DFT results

r2SCAN meta-GGA gives Be$_5$Se$_2$Te$_3$ (space group I$\bar{4}$m2, no. 119) a formation energy of -0.62 eV/atom.

TPSS gives LaTi$_2$Al$_4$ (space group I4/mmm, no. 139) a formation energy of -0.36 eV/atom.

HSE06 hybrid DFT predicts that Cs3AgBr2 (space group I4/mmm) has a formation energy of -1.26 eV/atom.

DFT-LDA gives cesium tin fluoride (space group R3c, no. 161) (remark: doubtful: it includes the strain energy of another functional's geometry) a formation energy of -2.66 eV/atom.

LAK gives Mg$_2$Sc$_6$O (space group Fm$\bar{3}$m, no. 225) (remark: doubtful: it includes the strain energy of another functional's geometry) a formation energy of -0.70 eV/atom.

DFT (PBEsol) predicts that NiAu$_2$Zn (space group Pmmm, no. 47) has a formation energy of -0.09 eV/atom.

PET-OMAD-S (machine-learned potential) predicts that LaInAlSn (space group Pmmm, no. 47) has a formation energy of -0.45 eV/atom.

r2SCAN-L gives MgCdHg$_2$SeTe$_3$ (space group Cm, no. 8) a formation energy of -0.46 eV/atom.